Simulation summary

TPSS gives stannite CoCu2SiS4 (under 5 GPa pressure) a total magnetic moment per atom of 0.0 μB/atom.